GGA-PBEsol gives In2Cd3GeO8 (Cm) a minimum first-shell distance around O of 1.787 Å and a maximum first-shell bond length around oxygen of 2.238 Å.
GGA-PBEsol gives CoPtSi4 (R-3m) a mean atomic volume of 14 Å3/atom.
LDA gives BN (P-6m2) (ε_biax = +1.5% in the (0001) plane) (remark: doubtful) a hole effective mass (harmonic mean over directions) of 0.914 m_e.
r²SCAN gives TiW (R-3m) a mean atomic volume of 17 Å3/atom.
optB86b-vdW gives Ba2SI2 (Ibam) an electron band mass of 0.60 m_e.
LDA predicts that VWS4 (P-6m2) (remark: doubtful: it includes the strain energy of another functional's geometry) has a formation enthalpy of -1.1 eV/atom.
PET-OMAD-S (machine-learned potential) gives Na2TaNbO6 (R3) a mean atomic volume of 12 Å3/atom.
r²SCAN predicts that Al2Fe6C (P4/mmm) has an average DOS within approximately ±0.2 eV of the Fermi level of 0.622 states/eV per atom, a spin polarization P close to the Fermi level of -12.87 % and a max. atomic spin moment m_s of 2.572 Bohr magnetons.
GGA-PBEsol gives TiO2 (P3221) (on the lattice of SnO2) an electron band mass of 1.76 m_e. As measured, unstrained TiO2 (anatase, I41/amd) has an electron mass of 1 m_e (approximate).
LDA gives Ru3NiSi8 (Pm-3m) (remark: without LO-TO splitting) a top zone-centre optical mode of 378 cm⁻¹.
optB86b-vdW gives InAgAu4La2 (R-3m) an average DOS within approximately ±0.2 eV of the Fermi level of 0.522 states/eV per atom.
GGA-PBEsol gives SrRuO3 (I4/mcm) (+0.75% biaxial strain in the (001) plane) an average DOS within approximately ±0.2 eV of the Fermi level of 0.579 states/eV per atom, a spin polarization P close to the Fermi level of -18.73 %, a max. atomic spin moment m_s of 1.065 Bohr magnetons, an E_strained − E_unstrained of 1.184 meV per atom and a ⟨σ_∥⟩ (tension positive) of 2.236 GPa. Experiment gives unstrained SrRuO3 (perovskite, Pnma) an ordered moment of 1.4 μB (for Ru, neutron diffraction).